Simulation summary

[non-spin-polarized r²SCAN+rVV10//rev-vdW-DF2 in VASP] reaction CH3CH2CH3* → CH3CH2CH2* + H* on CsCl-type RuSi(110) (remark: the same calculation in rev-vdW-DF2 missed its lab check; these minima needn't be the lowest): forward barrier from the local minimum just before the transition state = 1.041 eV, reverse barrier from the local minimum just after the transition state = 0.064 eV